Formula & Symmetry & Case & Method & Remark & Result \\
\hline
CdAgLi$_2$ & F$\bar{4}$3m, #216 & (1 1 0) face, 11.4-Å-thick slab & r²SCAN+D3(BJ) & doubtful & density of electronic states g(E) within roughly 0.2 eV on either side of the Fermi level 0.370 states/eV per atom \\
ordered GaTe$_{0.5}$Se$_{0.5}$ & P$\bar{6}$m2, #187 & Cd$_{Ga}$ defect (next to 1 Ga and 3 Te), 1-in-16 replacement & PBEsol+D3(BJ) & - & calculated gap between the highest occupied and lowest unoccupied levels 0.000 eV \\
NbO & Pm-3m & - & PBEsol & - & density of electronic states g(E) within roughly 0.4 eV on either side of the Fermi level 0.392 states/eV per atom \\
Hf2ZrCN2 & Imm2 & neutral N vacancy (site 2 of 2), 30-atom cell & PBE & - & density of electronic states g(E) within roughly 0.4 eV on either side of the Fermi level 0.267 states/eV per atom \\
AlInPAs & Pm & - & PET-OMat-S (machine-learned potential) & - & bulk elastic modulus 63 GPa \\
löllingite (FeAs$_2$) & - & (0 1 0) face, 15.0-Å-thick slab & WC & - & work function Φ 5.02 eV \\
V$_2$Hf$_2$CN$_3$ & C2/m, #12 & - & PET-MAD-S 1.6 (machine-learned potential) & - & bulk elastic modulus 270 GPa \\
La2Pt4Ga3Al3 & P6/mmm & - & PET-MAD-S 1.6 (machine-learned potential) & - & cell volume per atom 18.5 A^3/atom \\
TeSe$_3$ & P3$_1$21, #152 & - & PBE+D3 & doubtful: it includes the strain energy of another functional's geometry & enthalpy of formation 0.03 eV per atom \\
Ti$_3$CN$_2$ & I4/mmm, #139 & (0 0 1) face, 12.7-Å-thick slab & r2SCAN & - & avg. NN distance r$_{NN}$ 2.093 Å; z$_{max}$ − z$_{min}$ of the slab's atomic positions 10.79 Å; separation of the closest pair of atoms 2.020 Å \\
CoFeB$_2$ & Amm2, #38 & (0 1 0) face, 5.7-Å-thick slab & PBE & - & magnetic moment 0.45 μB/atom \\
ordered FeS$_{0.5}$Se$_{0.5}$ & P4mm, #99 & - & rev-vdW-DF2 & - & cell length a 3.614 Å; length of lattice vector c 5.198 Å; mass per unit volume 5.446 g/cm^3; avg. NN distance r$_{NN}$ 2.194 Å; average spacing between adjacent layers 5.198 Å \\